Simulation summary

Formula; Symmetry; Case; Functional; Defect formation enthalpy ΔHf [eV]
monoclinic GaAlIn₂As₃Sb; No. 6; In_{As} (q = 0) (next to 2 Al, 1 Ga and 1 In), 32-atom supercell, elemental reference states; PET-MAD-S 1.6+D3(BJ) (machine-learned potential); 2.69